ScV5O14 in P4/n / r2SCAN+U / E_f -2.47 eV per atom